Simulation summary

5-fold site of α-AlF3(01-12), reaction Al* + 3 F* + 3 CH3COOH(g) → Al vacancy + Al(CH3COO)3(g) + 3 HF(g) at a top Al atom (originally bonded to 5 F), 1.92 nm² cell | RPBE//r2SCAN+rVV10 (remark: r2SCAN+rVV10 missed its lab check on which materials etch) | energy of the overall reaction per atom removed: 3.41 eV